DFT results

| crystal | symmetry | functional | remark | mean electron effective mass [m_e] |
|---|---|---|---|---|
| LiSrSb | P4/nmm | r2SCAN meta-GGA | doubtful | 0.54 |
| HgTl2Cl2 | I4/mmm | r2SCAN meta-GGA | - | 0.35 |
| Sn4S7O | P1, triclinic | DFT (PBEsol) | - | 0.32 |
| Zn3BiI3 | Pm, monoclinic | DFT (PBEsol) | doubtful: the gap is so narrow that the bands may be inverted | 0.06 |
| ordered Mg0.2Cd0.8Se0.4Te0.6 | I-4m2, tetragonal | HSE06 hybrid DFT | - | 0.12 |
| CuIn4AlSe8 | P-42m | DFT (PBEsol) | doubtful: the gap is so narrow that the bands may be inverted | 0.08 |
| ordered GeS0.2Se0.4Te0.4 | R3m, rhombohedral | r2SCAN meta-GGA | doubtful: the gap is so narrow that the bands may be inverted | 0.24 |
| Ra2ZnF6 | P-3m1, trigonal | r2SCAN meta-GGA | - | 0.40 |
| LiCuGa2Se3S | Cm | r2SCAN+D3(BJ)-ATM | - | 0.17 |
| In2TiF6 | C2/m, monoclinic | DFT (PBEsol) | - | 1.42 |
| Na3H2F | Immm, orthorhombic | r2SCAN meta-GGA | - | 0.53 |
| Mg4As2O | I4/mmm, tetragonal | TPSS | - | 0.28 |